{"formula": "HfZrIn6", "sg": "I4mm", "xc": "DFT-PBEsol", "heat of formation [eV per atom]": -0.2}
{"formula": "Lu2C2O7", "sg": "C2/m", "xc": "DFT-PBEsol", "heat of formation [eV per atom]": -2.2}
{"formula": "Co2Fe2Ni3Pt", "sg": "P4mm, tetragonal", "xc": "DFT-PBE", "heat of formation [eV per atom]": -0.1}
{"formula": "MgAgAs-type AuLuSn", "xc": "rSCAN", "heat of formation [eV per atom]": -0.9}